First-principles data

tetragonal Zr2N in I41/amd
functional: r2SCAN+SOC
density of states within about 0.2 eV of the Fermi energy: 0.401 states/eV per atom

hexagonal InCuTi4C2 in P-6m2
functional: HSE06 hybrid DFT
density of states within about 0.2 eV of the Fermi energy: 0.567 states/eV per atom

tetragonal Nb2CuSb3 in P-4m2
functional: HSE06 hybrid DFT
density of states within about 0.2 eV of the Fermi energy: 0.444 states/eV per atom

famatinite Cu3SbS4 in I-42m, under biaxial strain of +2.4% in the (100) plane
functional: TM
density of states within about 0.2 eV of the Fermi energy: 0.187 states/eV per atom

tetragonal Pb2Ga2KCs in P4mm
functional: HSE06 hybrid DFT
remark: doubtful: it relaxed to a cell whose proportions differ from the given one's by over 8%
density of states within about 0.2 eV of the Fermi energy: 0.176 states/eV per atom

TiIrRhIn in I-4m2, -1% biaxial strain in the (001) plane
functional: SCAN
density of states within about 0.2 eV of the Fermi energy: 0.281 states/eV per atom
mean magnitude of the group velocity on the Fermi surface: 6.878 10⁵ m/s

AgAu2Al in Cm, on the lattice of MgAu2Al
functional: HSE06 hybrid DFT
density of states within about 0.2 eV of the Fermi energy: 0.259 states/eV per atom
mean magnitude of the group velocity on the Fermi surface: 11.20 10⁵ m/s

tetragonal BiIn4Sb3 in I4mm, at 1.5 GPa
functional: sX-LDA
density of states within about 0.2 eV of the Fermi energy: 0.231 states/eV per atom

cubic GaZr6Sb in Pm-3, in the Ta6GaSb lattice
functional: r2SCAN meta-GGA
density of states within about 0.2 eV of the Fermi energy: 1.174 states/eV per atom

monoclinic Ga3BNAs3 in Cm
functional: v2-sregTM
density of states within about 0.2 eV of the Fermi energy: 0.067 states/eV per atom

Ru2Ag in R32
functional: HSE06 hybrid DFT
density of states within about 0.2 eV of the Fermi energy: 0.861 states/eV per atom

tetragonal Al4Ga2PdY in P4/mmm
functional: DFT-LDA
density of states within about 0.2 eV of the Fermi energy: 0.187 states/eV per atom

orthorhombic CuV5 in Cmmm
functional: SG4
density of states within about 0.2 eV of the Fermi energy: 1.236 states/eV per atom

tetragonal cobalt digermanide in I4/mcm
functional: BLYP
density of states within about 0.2 eV of the Fermi energy: 0.431 states/eV per atom

tetragonal indium arsenide in P4/nmm
functional: r2SCAN+rVV10
remark: doubtful
density of states within about 0.2 eV of the Fermi energy: 0.252 states/eV per atom

tetragonal AgNiCaSi2 in I-4m2, in the CaNiCuSi2 lattice
functional: GGA-PBEsol
density of states within about 0.2 eV of the Fermi energy: 0.493 states/eV per atom

tetragonal Pt2FeMg in P4/mmm, under biaxial strain of +0.5% in the (001) plane
functional: revTPSS
density of states within about 0.2 eV of the Fermi energy: 0.490 states/eV per atom
mean magnitude of the group velocity on the Fermi surface: 5.276 10⁵ m/s
spin polarization around the Fermi energy: -47.81 %
maximum site-projected spin moment: 3.085 Bohr magnetons
energy difference ΔE with respect to the unstrained lattice: 0.503 meV/atom
mean in-plane normal stress in the tension-positive convention: 1.206 GPa

NiCu3 in Pmmm
functional: HISS
density of states within about 0.2 eV of the Fermi energy: 0.262 states/eV per atom
mean magnitude of the group velocity on the Fermi surface: 8.886 10⁵ m/s

orthorhombic Ga4AlAs2Bi3 in Imm2
functional: DFT-LDA
density of states within about 0.2 eV of the Fermi energy: 0.034 states/eV per atom

orthorhombic MoZr3N4 in Pmm2
functional: DFT-LDA
density of states within about 0.2 eV of the Fermi energy: 0.438 states/eV per atom

orthorhombic VHf2N3 in Immm
functional: HSE06 hybrid DFT
density of states within about 0.2 eV of the Fermi energy: 0.143 states/eV per atom
spin polarization around the Fermi energy: -31.26 %
maximum site-projected spin moment: 2.102 Bohr magnetons

D022 Pd3Nb in I4/mmm
functional: GGA-PBEsol
density of states within about 0.2 eV of the Fermi energy: 0.468 states/eV per atom
mean magnitude of the group velocity on the Fermi surface: 4.573 10⁵ m/s

Co2AlGe2 in P-3m1
functional: WC
density of states within about 0.2 eV of the Fermi energy: 0.365 states/eV per atom

cubic GaSr3O in Pm-3m
functional: r2SCAN meta-GGA
density of states within about 0.2 eV of the Fermi energy: 0.893 states/eV per atom
isotropically averaged Drude plasma energy: 2.978 eV
orientation-averaged ρλ product: 21.75 10⁻¹⁶ Ω m²

tetragonal Co2LaB2 in I4/mmm
functional: r2SCAN+SOC
density of states within about 0.2 eV of the Fermi energy: 0.409 states/eV per atom

MnFeB2 in Amm2
functional: AM05
density of states within about 0.2 eV of the Fermi energy: 0.601 states/eV per atom
mean magnitude of the group velocity on the Fermi surface: 2.781 10⁵ m/s
spin polarization around the Fermi energy: -27.81 %
maximum site-projected spin moment: 1.610 Bohr magnetons

TaAl in P213
functional: DFT-LDA
density of states within about 0.2 eV of the Fermi energy: 0.797 states/eV per atom

hexagonal Hf2SiN in P63/mmc
functional: r2SCAN meta-GGA
density of states within about 0.2 eV of the Fermi energy: 0.322 states/eV per atom

B1 chromium monocarbide, under biaxial strain of +0.8% in the (110) plane
functional: GGA-PBEsol
density of states within about 0.2 eV of the Fermi energy: 1.099 states/eV per atom
mean magnitude of the group velocity on the Fermi surface: 2.716 10⁵ m/s
spin polarization around the Fermi energy: 39.92 %
maximum site-projected spin moment: 0.749 Bohr magnetons
energy difference ΔE with respect to the unstrained lattice: 1.776 meV/atom
mean in-plane normal stress in the tension-positive convention: 4.140 GPa

cubic GaMn in P213
functional: DFT-LDA
density of states within about 0.2 eV of the Fermi energy: 1.020 states/eV per atom
spin polarization around the Fermi energy: -25.94 %
maximum site-projected spin moment: 2.509 Bohr magnetons

orthorhombic Pd2MgCa2 in Immm
functional: GGA-PBEsol
density of states within about 0.2 eV of the Fermi energy: 0.417 states/eV per atom

rhombohedral CuCo3NbTa in R3m, under biaxial strain of +3% in the (0001) plane
functional: HSE12s
density of states within about 0.2 eV of the Fermi energy: 0.405 states/eV per atom
energy difference ΔE with respect to the unstrained lattice: 25.97 meV/atom
mean in-plane normal stress in the tension-positive convention: 10.36 GPa